{"compound": "Pb2SnSiP4", "space_group": "I-4", "method": "PBEsol", "remark": "doubtful: the gap is so narrow that the bands may be inverted", "hole effective mass (harmonic mean over directions) [mₑ]": 0.527}
{"compound": "Cd₅Li₄", "space_group": "I4/mmm, No. 139", "method": "GAM", "ΔH_f [eV/atom]": -0.1}
{"compound": "Sn₅OTe₄", "space_group": "R3̄m, No. 166", "method": "MACE-MPA-0 (machine-learned potential)", "remark": "without LO-TO splitting", "highest Γ-point phonon frequency [cm⁻¹]": 184}
{"compound": "TiAlCr₂N₄", "space_group": "Pmm2, No. 25", "system": "pressure: 4.5 GPa", "method": "r2SCAN", "magnetization M [Bohr magnetons per atom]": 0.6}
{"compound": "IrRuRh4Ni2Al8", "space_group": "Imm2", "method": "r2SCAN", "a [Å]": 5.918, "unit cell dimension b [Å]": 8.360, "lattice constant c [Å]": 8.362, "mass density [g/cm3]": 8.334, "average nearest-neighbor distance ⟨d_NN⟩ [Å]": 2.541}
{"compound": "InGa5P6", "space_group": "Pmm2", "system": "+0.75% shear strain between [100] and [010]", "method": "LDA", "calculated minimum direct band gap [eV]": 1.207}
{"compound": "Li4SnS4", "space_group": "I-42m", "method": "TASK", "calculated bandgap [eV]": 4.2, "experiment": "Li4SnS4 (orthorhombic, Pnma): band gap 3.54 eV"}
{"compound": "CH₈N₄O₄S", "space_group": "P1̄, No. 2", "system": "pressure: 0.5 GPa", "method": "HSE06+D3(BJ)", "calculated minimum direct band gap [eV]": 7.085}
{"compound": "C6H18Cr2N12", "space_group": "R-3", "system": "at 2 GPa", "method": "rVV10", "m_e* [mₑ]": 3.80}
{"compound": "ZrInAl₂", "space_group": "P4/mmm, No. 123", "method": "HSEsol+SOC", "calculated bandgap [eV]": 0.0}
{"compound": "InNi₄Ga₃", "space_group": "R3̄m, No. 166", "method": "MACE-MPA-0 (machine-learned potential)", "K_0 [GPa]": 126}
{"compound": "Mg₂Ge₂P₃As", "space_group": "C2, No. 5", "method": "GLLB-SC", "m_e* [mₑ]": 0.42}